DFT results

ClF₃ on hydroxylated wurtzite ZnO(0001) (5.6 bridging OH/nm²), coverage 0.92 per nm², reacted: split into F2Cl (on O and Zn) and F (on Zn), 1 Cl-F bond opened
functional: HSE06-D3//r2SCAN+rVV10
remark: not checked against measurements; the slab has an unscreened polarization field; other products may be lower
ΔE_ads, reactive, from the gas phase (exothermic < 0): -3.90 eV

magnesocene adsorbed on clean Ti(0001), coverage 0.84 per nm², reacted: split into MgC10H6 (on Ti) and 4 × H (on Ti), 4 C-H bonds opened
functional: rev-vdW-DF2
remark: the same calculation in r2SCAN+rVV10 missed its lab check; the program warned about an electronic state; other products may be lower
ΔE_ads, reactive, from the gas phase (exothermic < 0): -7.76 eV

trifluoroacetylacetone (enol) adsorbed on Si(111), with one H on each top Si atom, coverage 0.87 per nm², reacted: C5H6O2F3 (with H from the surface, on Si), 1 O-H bond opened and 1 O-H bond formed
functional: RPBE-D3//r2SCAN+rVV10
remark: not checked against measurements; other products may be lower
ΔE_ads, reactive, from the gas phase (exothermic < 0): -1.04 eV

Si₂H₆ on clean hexagonal La₂O₃(0001), coverage 0.83 per nm², reacted: split into SiH3 (on O) and SiH3 (on La), 1 Si-Si bond opened
functional: r2SCAN+rVV10
remark: not checked against measurements; other products may be lower
ΔE_ads, reactive, from the gas phase (exothermic < 0): -1.00 eV

acetic acid adsorbed on bare NiO(100), coverage 0.73 per nm², reacted: split into C2H3O2 (on Ni) and H (on O), 1 O-H bond opened
functional: HSE06-D3//r2SCAN+rVV10
remark: not checked against measurements; no Hubbard U; other products may be lower
ΔE_ads, reactive, from the gas phase (exothermic < 0): -1.31 eV

Zr(NMe2)4 adsorbed on α-cristobalite SiO2(101) with 4.9 F per nm², coverage 0.61 per nm², reacted: split into ZrC6H18N3F (with F from the surface, on O and Si) and C2H6N (on Si), 1 Zr-N bond opened
functional: HSE06-D3//r2SCAN+rVV10
remark: not checked against measurements; other products may be lower
ΔE_ads, reactive, from the gas phase (exothermic < 0): -1.17 eV

ZrCl₄ on TiN(111) covered by a full layer of F at the positions the next N atoms would take, coverage 1.08 per nm², reacted: split into ZrCl3 (on F) and Cl (on Ti), 1 Zr-Cl bond opened
functional: rev-vdW-DF2
remark: not checked against measurements; an idealized termination; other products may be lower
ΔE_ads, reactive, from the gas phase (exothermic < 0): -0.27 eV

EtOH adsorbed on bare monoclinic ZrO2(001), coverage 0.93 per nm², reacted: split into C2H5O (on Zr) and H (on O), 1 O-H bond opened
functional: rev-vdW-DF2//r2SCAN+rVV10
remark: the surface is metastable, as it has a lower form; other products may be lower
ΔE_ads, reactive, from the gas phase (exothermic < 0): -2.42 eV

GaMe3 adsorbed on fluorinated α-Al2O3(0001), with 5.1 terminal F and 5.1 bridging F per nm², coverage 0.73 per nm², reacted: split into GaC2H6 (on F) and CH3 (on Al), 1 Ga-C bond opened
functional: rev-vdW-DF2//r2SCAN+rVV10
remark: not checked against measurements; other products may be lower
ΔE_ads, reactive, from the gas phase (exothermic < 0): -1.64 eV

acetylacetone (enol) adsorbed on hydroxylated MgO(111), with 13.1 bridging OH per nm², coverage 1.09 per nm², reacted: split into C5H7O2 (unbound) and H (on O), 1 O-H bond opened
functional: ωB97M-V//r2SCAN+rVV10
remark: not checked against measurements; other products may be lower
ΔE_ads, reactive, from the gas phase (exothermic < 0): -0.69 eV

SiMe3Cl adsorbed on GaN(0001), with three F for every four top Ga atoms, coverage 0.95 per nm², reacted: split into SiC3H9 (on F) and Cl (on Ga), 1 Si-Cl bond opened
functional: r2SCAN+rVV10
remark: not checked against measurements; the slab has an unscreened polarization field; other products may be lower
ΔE_ads, reactive, from the gas phase (exothermic < 0): -2.13 eV

SiH3(NMe2) adsorbed on bare β-Si3N4(10-10), coverage 0.76 per nm², reacted: split into SiC2H8N (on N) and H (on Si), 1 Si-H bond opened
functional: r2SCAN+rVV10
remark: not checked against measurements; other products may be lower
ΔE_ads, reactive, from the gas phase (exothermic < 0): -4.37 eV

CF₃COOH(ads) on bare monoclinic-phase HfO₂(-111), coverage 0.76 per nm², reacted: split into C2O2F3 (on Hf) and H (on O), 1 O-H bond opened
functional: RPBE-D3//r2SCAN+rVV10
remark: not checked against measurements; other products may be lower
ΔE_ads, reactive, from the gas phase (exothermic < 0): -2.36 eV

O₃ adsorbed on GaAs(110) with one OH on each top Ga and one H on each top As, coverage 0.74 per nm², reacted: O3H (with H from the surface, on As)
functional: ωB97M-V//r2SCAN+rVV10
remark: not checked against measurements; the surface is metastable, as it has a lower form; other products may be lower
ΔE_ads, reactive, from the gas phase (exothermic < 0): -2.62 eV

EtSH adsorbed on bare 4H-SiC(11-20), coverage 0.93 per nm², reacted: split into C2H5S (on Si) and H (on C), 1 S-H bond opened
functional: RPBE-D3//r2SCAN+rVV10
remark: the same calculation in r2SCAN+rVV10 missed its lab check; other products may be lower
ΔE_ads, reactive, from the gas phase (exothermic < 0): -2.97 eV

TMGa adsorbed on the clean Re(0001) surface, coverage 0.95 per nm², reacted: split into GaCH3 (on Re) and 2 × CH3 (on Re), 2 Ga-C bonds opened
functional: vdW-DF2
remark: the same calculation in r2SCAN+rVV10 missed its lab check; other products may be lower
ΔE_ads, reactive, from the gas phase (exothermic < 0): -1.52 eV